Computed values

CdSr<sub>2</sub>Cl<sub>6</sub> in P2<sub>1</sub>/c by r²SCAN+rVV10 => V/N 25.8 Å³ per atom
Ti<sub>2</sub>Er<sub>2</sub>O<sub>5</sub>S<sub>2</sub> in I4/mmm by r2SCAN meta-GGA => V/N 14.6 Å³ per atom